Calculated properties

Calculations on BeCd3O4 [P3m1] with MACE-MPA-0+D3(BJ) (machine-learned potential) yield a heat of formation of -1.35 eV per atom.